compound  space group  functional  result
tetragonal Al2Ga2SrBa  P4mm  PBEsol  arithmetic mean of the Voigt and Reuss shear moduli 26.41 GPa; VRH Young's modulus 63.39 GPa; elastic constant C11 79.61 GPa; elastic constant C12 15.29 GPa; elastic constant C13 22.98 GPa; elastic constant C33 44.03 GPa
CuAlI4  I-4  PET-OMAD-S+D3(BJ) (machine-learned potential)  arithmetic mean of the Voigt and Reuss shear moduli 10.77 GPa; VRH Young's modulus 26.98 GPa; elastic constant C11 24.84 GPa; elastic constant C12 10.36 GPa; elastic constant C13 16.58 GPa; elastic constant C33 32.06 GPa
trigonal LaPb2S3  P-3m1  PET-OMat-S (machine-learned potential)  arithmetic mean of the Voigt and Reuss shear moduli 4.72 GPa; VRH Young's modulus 13.45 GPa; elastic constant C11 42.74 GPa; elastic constant C12 33.61 GPa; elastic constant C13 27.22 GPa; elastic constant C33 28.91 GPa
cubic BiScRa2O6  Fm-3m  PBEsol  arithmetic mean of the Voigt and Reuss shear moduli 83.84 GPa; VRH Young's modulus 207.6 GPa; ν_VRH 0.238; longitudinal sound velocity vl (polycrystalline) 5.242 km s⁻¹; polycrystalline transverse sound velocity 3.073 km s⁻¹
orthorhombic Sc2Y2As3S  Cmmm  PET-OMAD-S (machine-learned potential)  arithmetic mean of the Voigt and Reuss shear moduli 52.52 GPa; VRH Young's modulus 131.2 GPa; highest zone-center phonon frequency of the computed cell 308.6 cm-1; mixing enthalpy with respect to Cmmm Sc4As3S and Cmmm Y4As3S 49.43 meV/atom; ν_VRH 0.249; longitudinal sound velocity vl (polycrystalline) 5.539 km s⁻¹
rhombohedral aluminium monoxycarbide  R-3m  MACE-MPA-0 (machine-learned potential)  arithmetic mean of the Voigt and Reuss shear moduli 82.84 GPa; VRH Young's modulus 215.8 GPa; elastic constant C11 309.5 GPa; elastic constant C12 162.0 GPa; elastic constant C13 84.05 GPa; elastic constant C33 363.1 GPa
tetragonal Nb4CN  I-4m2  PET-OMAD-S (machine-learned potential)  arithmetic mean of the Voigt and Reuss shear moduli 69.70 GPa; VRH Young's modulus 186.9 GPa; elastic constant C11 384.1 GPa; elastic constant C12 157.1 GPa; elastic constant C13 136.7 GPa; elastic constant C33 215.2 GPa
Sr2Ca4Te3Se3  C2/m  MACE-MPA-0 (machine-learned potential)  arithmetic mean of the Voigt and Reuss shear moduli 25.98 GPa; VRH Young's modulus 63.55 GPa; highest zone-center phonon frequency of the computed cell 199.9 cm-1; mixing enthalpy with respect to Immm SrCa2Te3 and Immm SrCa2Se3 20.60 meV/atom; ν_VRH 0.223; longitudinal sound velocity vl (polycrystalline) 4.154 km s⁻¹